Calculated properties

| Formula | Space group | Case | Functional | Remark | cut-off frequency below which phonon modes account for 50% of the lattice heat conduction [THz] | Phonon mean free path at 50% cumulative thermal conductivity [nm] |
|---|---|---|---|---|---|---|
| 4H-SiC | P6$_{3}$mc, #186 | Cl$_{\mathrm{C}}$ defect, 4H polytype, hexagonal (h) C site, neutral, 1 unpaired electron(s), 1e20 defects/cm³, 300 K, relaxation-time approximation | HSE06 (partly with r²SCAN force constants) + T-matrix and Boltzmann transport | the same calculation in r2SCAN missed its lab check; leaves out scattering by the defect's spin or reorientation; from a small supercell, whose images affect the defect strongly | 2.7 | 1800 |